AgCu$_2$PS$_4$ in Pmn2$_1$, No. 31, +1.6% strain applied along the [010] axis by GW (G0W0@HSE06) => calculated energy band gap 2.47 eV
Sn$_2$SeS$_3$ in R$\bar{3}$m, No. 166 by PBEsol => calculated E$_g$^dir 0.630 eV
SrAl2S4 in I422, -0.8% biaxial strain in the (110) plane by r2SCAN => frequency of the lowest Γ-point optical mode (negative values denote imaginary frequencies) 63.19 1/cm, mean clamped-ion dielectric constant 4.252, static refractive index n(0) averaged over directions 2.062
CsRbAgSb in Ama2, No. 40, +3% equibiaxial strain in (001) by GW (G0W0@HSE06) => calculated energy band gap 2.03 eV